Ag substituting for Ga (Ag_{Ga}) in GaAs (charge state -2, free-carrier scattering neglected) was studied in PBEsol (partly with r2SCAN force constants) + T-matrix and Boltzmann transport (remark: the same calculation in r2SCAN missed its lab check on dopants that give free carriers; the defect's scattering is probably a little low), where its lattice thermal conductivity at 300 K for a defect concentration of 1 × 10¹⁷ cm⁻³ equals 35.9 W/mK, its κph (T = 300 K, n_def = 1 × 10¹⁸ cm⁻³) equals 35.2 W/mK, its lattice thermal conductivity (LTC) with 1 × 10^19 defects/cm^3 at T = 300 K equals 31.3 W/mK, its phonon thermal conductivity at 300 K and a defect density of 1 × 10²⁰ cm⁻³ equals 21.3 W/mK and its 300 K lattice thermal conductivity at a defect density of 1E21 cm-3 equals 10.5 W/mK.